DFT results

[DFT-r2SCAN] La4Pd5Au2 (P2/m, No. 10): mean net atomic charge of La from Bader analysis = 1.56 e, mean net atomic charge of Pd from Bader analysis = -0.85 e, mean net atomic charge of Au from Bader analysis = -1.00 e
[DFT-r2SCAN] YAuZn3 (Cmcm, No. 63): mean net atomic charge of Y from Bader analysis = 1.79 e, mean net atomic charge of Au from Bader analysis = -1.47 e, mean net atomic charge of Zn from Bader analysis = -0.11 e
[r2SCAN+rVV10] FrRb2At3 (P-3m1, No. 164): mean net atomic charge of Fr from Bader analysis = 0.79 e, mean net atomic charge of Rb from Bader analysis = 0.81 e, mean net atomic charge of At from Bader analysis = -0.80 e
[r2SCAN+rVV10] K7TaAs4 (Pmn21): mean net atomic charge of K from Bader analysis = 0.74 e, mean net atomic charge of Ta from Bader analysis = 1.40 e, mean net atomic charge of As from Bader analysis = -1.65 e
[DFT-r2SCAN] CaNiAs2 (P4/nmm, No. 129): mean net atomic charge of Ca from Bader analysis = 1.41 e, mean net atomic charge of Ni from Bader analysis = -0.01 e, mean net atomic charge of As from Bader analysis = -0.70 e
[DFT-r2SCAN] Cu3Ag4 (I4/mmm, No. 139): mean net atomic charge of Cu from Bader analysis = 0.04 e, mean net atomic charge of Ag from Bader analysis = -0.03 e
[r2SCAN+rVV10] SrPdBr5 (C2/c, No. 15): mean net atomic charge of Sr from Bader analysis = 1.61 e, mean net atomic charge of Pd from Bader analysis = 0.63 e, mean net atomic charge of Br from Bader analysis = -0.45 e
[DFT-r2SCAN] Ba6CmO8 (Fm-3m, No. 225): mean net atomic charge of Ba from Bader analysis = 1.51 e, mean net Bader charge per curium atom = 2.19 e, mean net atomic charge of O from Bader analysis = -1.41 e
[DFT-r2SCAN] Ba5Al2Ge7 (C2/m, No. 12): mean net atomic charge of Ba from Bader analysis = 1.22 e, mean net atomic charge of Al from Bader analysis = 1.20 e, mean net atomic charge of Ge from Bader analysis = -1.21 e
[DFT-r2SCAN] Pd3Au2In2 (C2/m, No. 12): mean net atomic charge of Pd from Bader analysis = -0.24 e, mean net atomic charge of Au from Bader analysis = -0.45 e, mean net atomic charge of In from Bader analysis = 0.81 e
[DFT-r2SCAN] TiTaNb14 (Cmmm, No. 65): mean net atomic charge of Ti from Bader analysis = 0.95 e, mean net atomic charge of Ta from Bader analysis = -0.31 e, mean net atomic charge of Nb from Bader analysis = -0.05 e
[DFT-r2SCAN] Y2Pt4CuAl3 (P-4m2, No. 115): mean net atomic charge of Y from Bader analysis = 1.84 e, mean net atomic charge of Pt from Bader analysis = -2.31 e, mean net atomic charge of Cu from Bader analysis = -0.03 e, mean net atomic charge of Al from Bader analysis = 1.87 e
[DFT-r2SCAN] Ca3Ag7Ge4 (C2/m, No. 12): mean net atomic charge of Ca from Bader analysis = 1.42 e, mean net atomic charge of Ag from Bader analysis = -0.32 e, mean net atomic charge of Ge from Bader analysis = -0.50 e
[r2SCAN+rVV10] TlIn4Cl5 (I4/m, No. 87): mean net atomic charge of Tl from Bader analysis = 0.73 e, mean net atomic charge of In from Bader analysis = 0.78 e, mean net atomic charge of Cl from Bader analysis = -0.77 e
[DFT-r2SCAN] Ca8NiPd2 (Cm, No. 8): mean net atomic charge of Ca from Bader analysis = 1.06 e, mean net atomic charge of Ni from Bader analysis = -2.73 e, mean net atomic charge of Pd from Bader analysis = -2.87 e
[r2SCAN+rVV10] Y6NiSb2 (P-62m, No. 189): mean net atomic charge of Y from Bader analysis = 1.22 e, mean net atomic charge of Ni from Bader analysis = -2.92 e, mean net atomic charge of Sb from Bader analysis = -2.20 e